Formula; Case; Method; Remark; Stable charge with the Fermi level at the VBM of Al0.25Ga0.75N [e]; Stable charge with the Fermi level at the CBM of Al0.25Ga0.75N [e]
an N vacancy near the interface of Si3N4 on the polar faces of Al0.25Ga0.75N; 1.8 Å into the amorphous Si3N4 from interface 2, the N face, (000-1), of Al0.25Ga0.75N against Si3N4, at a site bonded to 3 Si; DFT (r2SCAN); "one site in one model; shallow levels aren't counted"; 3; -1